Computed values

r2SCAN molecular dynamics predicts that the recoil ejection of SiCl from the surface of Si(111), with one H on each top Si atom, then modified (H replaced by Cl: 7.8 per nm²) (kick along the outward normal to the group SiCl as a whole, which has 3 Si-Si bonds to the surface and whose Si lies 2.06 Å below the highest atom, 1.15 nm² cell at 0 K, one trajectory after a recoil of 8.435 eV) has a force on the SiCl group directed back towards the surface at 140.08 fs of 0.35 eV/Å and a force on the SiCl group directed back towards the surface at 181.07 fs of 0.17 eV/Å.
CCSD(T)//ωB97X-D3(BJ) gives gaseous Al(OMe) (name: methoxoaluminium) (remark: not checked against measurements) a vertical ionisation energy (VIE) of 8.86 eV and an ionization energy (adiabatic) of 8.74 eV.
rev-vdW-DF2 gives CO(ads) on CoAl(110), mixed Al–Co termination (0.91 nm² cell) (remark: at best metastable in rev-vdW-DF2; a forced packing, past saturation; lies above a mixture of thinner and denser layers in rev-vdW-DF2) an electron work function at a surface coverage of 14.3 nm⁻² of 6.03 eV and an average QTAIM (Bader) charge per adsorbate at 14.3 nm⁻² of -0.37 e.
r2SCAN+rVV10 gives an unsupported (001) nanosheet comprising 6 cationic layers of orthorhombic Pca21-HfO₂ (polar axis c, 1×2 cell, with 1 × (O²⁻ added on the positive face and O²⁻ taken off on the negative face) per 52 Å² cell) (remark: the same calculation in HSE06 missed its lab check; the k-mesh can miss a band edge) an ionisation potential from the bulk valence band maximum at the positively polarised face of 7.65 eV and a bulk-based ionization potential (IP) of the negative polar face of 8.16 eV.